{"formula": "HgZnS2", "sg": "P3m1", "case": "(11-20) surface, 8.0 Å film", "xc": "HSE06@PBE", "ionization energy [eV]": 6.6}
{"formula": "t-ZrO2", "case": "(100) surface, film 7.2 angstroms in thickness", "xc": "PBE", "ionization energy [eV]": 5.8}
{"formula": "GaIn2P3", "sg": "P3m1", "case": "(11-20) surface, film 4.1 angstroms in thickness", "xc": "PBE0@PBE", "ionization energy [eV]": 6.2}
{"formula": "AlCuNCl", "sg": "P3m1", "case": "(11-20) surface, film 6.5 angstroms in thickness", "xc": "PBE", "ionization energy [eV]": 5.2}
{"formula": "CdBe4S3Se2", "sg": "R3m", "case": "(11-20) surface, 3.6 Å film", "xc": "PBEsol", "ionization energy [eV]": 6.4}
{"formula": "GaTl2InSe4", "sg": "P2/m", "case": "(110) surface, film 17.0 angstroms in thickness", "xc": "PBEsol", "ionization energy [eV]": 4.7}
{"formula": "HfSSe", "sg": "P3m1", "case": "freestanding sheet, 4 ML", "xc": "PBE", "remark": "doubtful", "ionization energy [eV]": 5.8}
{"formula": "FeBr3", "sg": "R-3", "case": "sheet, 2 layers", "xc": "rev-vdW-DF2", "ionization energy [eV]": 6.6}
{"formula": "AlSc2N3", "sg": "P-3m1", "case": "(10-10) surface, film 5.4 angstroms in thickness", "xc": "LDA", "ionization energy [eV]": 5.3}
{"formula": "ordered Al0.5Ga0.5As", "sg": "Cm", "case": "(010) surface, film 9.9 angstroms in thickness", "xc": "PBE", "ionization energy [eV]": 5.3}
{"formula": "AlBNP", "sg": "P3m1", "case": "(11-20) surface, 11.1 Å film", "xc": "HSE06@PBE", "ionization energy [eV]": 5.4}
{"formula": "GeSiN2O", "sg": "P21", "case": "(100) surface, film 14.4 angstroms in thickness", "xc": "LDA", "ionization energy [eV]": 7.2}
{"formula": "rutile HfO2", "sg": "P42/mnm", "case": "(001) surface, film 14.6 angstroms in thickness", "xc": "PBE", "ionization energy [eV]": 5.6}
{"formula": "ordered Ga0.8Al0.2N", "sg": "I-4", "case": "(100) surface, film 10.6 angstroms in thickness", "xc": "PBEsol", "ionization energy [eV]": 5.8}
{"formula": "MoSSe", "sg": "Pm", "case": "freestanding sheet, 2 ML", "xc": "LDA", "remark": "doubtful", "ionization energy [eV]": 5.5}
{"formula": "YNaOS", "sg": "P3m1", "case": "(11-20) surface, 8.5 Å film", "xc": "LDA", "ionization energy [eV]": 5.1}
{"formula": "GaS", "sg": "P-6m2", "case": "freestanding sheet, 2 ML", "observed": "GaS (P63/mmc): ionisation energy 6.5 eV", "xc": "r²SCAN+rVV10", "ionization energy [eV]": 6.2}
{"formula": "orthorhombic perovskite ZrSrO3", "sg": "Pnma", "case": "(100) surface, film 8.7 angstroms in thickness", "xc": "r2SCAN", "ionization energy [eV]": 6.1}
{"formula": "Sn4TeS3Se4", "sg": "P3m1", "case": "sheet, 1 layer", "xc": "PBE+D3(BJ)", "ionization energy [eV]": 5.9}
{"formula": "GaIn2As3", "sg": "I-4m2", "case": "(100) surface, film 8.4 angstroms in thickness", "xc": "PBE", "ionization energy [eV]": 4.8}
{"formula": "ordered ZnSe0.5Te0.5", "sg": "R3m", "case": "(11-20) surface, film 6.3 angstroms in thickness", "xc": "HSE06@PBE", "ionization energy [eV]": 6.0}
{"formula": "Si3N4", "case": "thin (0001)-oriented layer, about 7 Å thick, with arsenic in place of the outermost nitrogen", "xc": "LDA", "ionization energy [eV]": 5.5}
{"formula": "K2PtC2", "sg": "P-3m1", "case": "(11-20) surface, 10.2 Å film", "xc": "HSE06@PBE", "ionization energy [eV]": 3.0}
{"formula": "TaNbO5", "sg": "Pmn21", "case": "(100) surface, 9.6 Å film", "xc": "HSE06", "ionization energy [eV]": 7.3}